First-principles data

diffusion of the pair of substitutional P and a vacancy on Ni sites along the (011) twin boundary in MnP-type NiSi by DFT (PBEsol) (remark: not checked against measurements; a path might leave an antisite behind; the defect's lowest form includes an antisite, and might come apart) → lowest activation energy for migration along the boundary minus that in the bulk -0.36 eV, migration barrier in the easiest direction minus the bulk's, plus the segregation energy -0.87 eV